Simulation summary

formula & symmetry & case & functional & remark & G0W0 driving force for photocatalytic hydrogen evolution at pH 7 [eV] \\
\hline
orthorhombic lanthanum indate & - & (100) slab & band alignment in G0W0 (on r2SCAN's bands) & about 0.4 eV more on a face of like energy & 1.60 \\
La2GaN3 & C2/c & (010) surface & band alignment in G0W0 (on r2SCAN's bands) & about 1.5 eV less on a face of like energy & 3.65 \\
potassium thioantimonite & P2$_{1}$3 & (100) slab & band alignment in G0W0 (on r2SCAN's bands) & about 0.7 eV less on a face of like energy & 3.04 \\
Ca$_{3}$Ga$_{2}$N$_{4}$ & C2/c & (101) slab & band alignment in G0W0 (on r2SCAN's bands) & about 1.2 eV more on a face of like energy & 3.38 \\